| Crystal | Case | Method | Remark | Result |
|---|---|---|---|---|
| clean Co(0001) surface | reaction Ru(EtCp)2 → C14H17Ru* + H* (by C-H scission; Ru(EtCp)2 = bis(ethylcyclopentadienyl)ruthenium) at a full inhibitor layer of trimethoxy(propyl)silane (bound by Si(nPr)(OMe)3 → SiC6H15O3* + ½ H2; 1.4 per nm²), 1.47 nm² surface unit cell | r²SCAN+rVV10 | an unconfirmed saddle; the inhibitors move aside, over an unknown barrier | Bader charge of the reacting Co atom at the transition state 0.05 e; Bader charge of the reacting C atom at the transition state -0.30 e; Bader charge of the reacting H atom at the transition state -0.06 e |
| w-CoO(0001) with a bridging OH density of 5.7 × 10¹⁴ cm⁻² (Co native oxide model) | reaction Ru(tmm)(CO)3 → C7H5O3Ru* + H* (by C-H scission, and then H2O leaves to the gas; Ru(tmm)(CO)3 = tricarbonyl(trimethylenemethane)ruthenium) at a full inhibitor layer of (dimethylamino)trimethylsilane (bound by SiMe3(NMe2) + H* → SiC3H9* + C2H7N; 2.8 per nm²), 1.40 nm² surface unit cell | r²SCAN+rVV10 | an unconfirmed saddle | Bader charge of the reacting Co atom at the transition state 1.21 e; Bader charge of the reacting O atom at the transition state -1.23 e; Bader charge of the reacting C atom at the transition state -0.50 e; Bader charge of the reacting H atom at the transition state 0.47 e |
| bare CoSi<sub>2</sub>(111) slab with a Si-Co-Si top trilayer | reaction aniline → C6H6N* + H* (by C-H scission), 1.10 nm² surface unit cell | r²SCAN+rVV10 | - | Bader charge of the reacting Co atom at the transition state -0.54 e; Bader charge of the reacting Si atom at the transition state 0.61 e; Bader charge of the reacting C atom at the transition state -0.21 e; Bader charge of the reacting H atom at the transition state -0.19 e |